CuIn2AsTe2 [F222] by r²SCAN (remark: doubtful: the gap is so narrow that the bands may be crossed or inverted) => calculated band gap 0.10 eV
Ta5Nb3O12 [P1] by HSE06 => calculated band gap 0.97 eV
Ti2W10AlCu3 [Fmm2] by BEEF-vdW => calculated band gap 0.00 eV
RbCuFCl2 [I4/mcm], (100) slab, 14.6 Å film by PBEsol => calculated band gap 0.00 eV